{"formula": "zinc-blende magnesium selenide", "xc": "DFT-PBEsol", "largest normal-mode wavenumber at the simulation cell's Brillouin-zone center [cm⁻¹]": 314.8}
{"formula": "cubic barium titanate", "xc": "rigid-ion Morse (force field)", "largest normal-mode wavenumber at the simulation cell's Brillouin-zone center [cm⁻¹]": 771.9}
{"formula": "YGaTe3", "sg": "#36", "xc": "PET-MAD-S 1.6+D3(BJ) (machine-learned potential)", "largest normal-mode wavenumber at the simulation cell's Brillouin-zone center [cm⁻¹]": 222.1}
{"formula": "ordered KTa0.5Nb0.5O3", "sg": "#146", "xc": "DFT-PBEsol", "largest normal-mode wavenumber at the simulation cell's Brillouin-zone center [cm⁻¹]": 773.6, "enthalpy of mixing ΔH_mix from the R-3 end members KNbO3 and KTaO3 [meV/atom]": 0.991}
{"formula": "MgMnPt2", "sg": "#47", "case": "+1.5% uniaxial strain along [110]", "xc": "PET-OMat-S (machine-learned potential)", "largest normal-mode wavenumber at the simulation cell's Brillouin-zone center [cm⁻¹]": 294.7, "ΔE vs. the undeformed cell [meV/atom]": 1.573, "uniaxial stress σ (positive in tension) [GPa]": 2.128}
{"formula": "GaZrN2", "sg": "#12", "xc": "MACE-MPA-0 (machine-learned potential)", "largest normal-mode wavenumber at the simulation cell's Brillouin-zone center [cm⁻¹]": 504.0}
{"formula": "Pd3Ni3Cu2AuIn3", "sg": "P-1", "xc": "DFT-r2SCAN", "largest normal-mode wavenumber at the simulation cell's Brillouin-zone center [cm⁻¹]": 229.4, "enthalpy of mixing ΔH_mix from the Pmmm end members PdNiAuIn and PdNiCuIn [meV/atom]": 9.757}
{"formula": "YAuCuIn", "sg": "Imm2", "xc": "PET-MAD-S 1.6 (machine-learned potential)", "largest normal-mode wavenumber at the simulation cell's Brillouin-zone center [cm⁻¹]": 168.5}